## WHfMn2O8 in Cmmm, (010) surface plane, 10.5 Å film
PET-OMat-S (machine-learned potential) results
remark: not the ground state
surface formation energy: 0.26 J m-2

## YAg2GaAl in P4/nmm, (100) surface, 4.1 Å film
optB88-vdW results
remark: doubtful: it includes the strain energy of another functional's geometry
surface formation energy: 1.24 J m-2

## AlLa2Si in Pmc2_1, (010) surface plane, 12.1 Å film
PET-OMAD-S (machine-learned potential) results
surface formation energy: 0.81 J m-2

## ordered HgSe0.6Te0.4 in Imm2, (010) surface plane, 11.1 Å film
r2SCAN+D4 results
surface formation energy: 0.30 J m-2

## Ag3Pd5 in Fmmm, (110) surface plane, 11.4 Å film
EAM (force field) results
surface formation energy: 1.26 J m-2

## Ba3Au3Ag2 in Cmcm, (110) surface, 8.8 Å film
DFT-PBEsol results
surface formation energy: 0.64 J m-2

## AlGa2NAs2 in Cm, (010) surface plane, 7.5 Å film
mBEEF results
remark: doubtful: it includes the strain energy of another functional's geometry
surface formation energy: 0.56 J m-2

## RhKCs2Cl6 in Fm-3m, (110) surface plane, 7.4 Å film
SG4 results
remark: doubtful: it includes the strain energy of another functional's geometry
surface formation energy: 0.15 J m-2

## LaSrSi3 in Cmcm, (001) surface plane, 14.1 Å film
PET-MAD-S 1.6 (machine-learned potential) results
surface formation energy: 0.65 J m-2

## Th2Ge in I4/mcm, (101) surface, 4.6 Å film
DFT-r2SCAN results
surface formation energy: 1.30 J m-2

## KCNSe in P2_1/c, (010) surface plane, 11.2 Å film
BEEF-vdW results
remark: doubtful: it includes the strain energy of another functional's geometry
surface formation energy: 0.17 J m-2

## Pd4Mn in I4/m, (001) surface plane, 7.8 Å film
DFT-PBEsol results
remark: not the ground state
surface formation energy: 1.88 J m-2